First-principles data

WC gives MgTiRhIn in F-43m an atomic volume of 16.4 Å³ per atom.

PBEsol gives Y2AgP2O in C2/m a compression modulus of 100 GPa.

PBEsol predicts that ZrVNb2N4 in P3m1 has an elastic modulus C33 of 644.2 GPa, an elastic modulus C44 of 153.6 GPa, a Poisson's ratio νH in the Hill approximation of 0.260, an isotropic aggregate VP of 8.439 km s⁻¹, a transverse elastic wave velocity in the polycrystal of 4.810 km s⁻¹ and a Debye temperature from elastic constants of 732.9 K.

PBEsol gives Ti3Mo5 in Im-3m a ρ(300 K) of 17.5 μΩ cm.

PBEsol gives RbHgBiBr3Cl3 in P1 an atomic volume of 35.8 Å³ per atom.

r2SCAN+rVV10 gives Pt2NiCuAl2 in R3m (+4.5% shear strain between [1-100] and [11-20]) a DOS within ~0.2 eV of EF of 0.469 states/eV per atom, an E_strain of 0.452 meV atom⁻¹ and a σ_shear of 0.184 GPa.

PET-OMat-S+D3(BJ) (machine-learned potential) predicts that CdAlInSeTe3 in P1 has a ΔEf of -0.43 eV atom⁻¹.

Hartree-Fock gives SrGaAlS4 in P4/nbm a lowest Γ-point phonon frequency excluding acoustic modes (imaginary reported as negative) of 51.98 1/cm.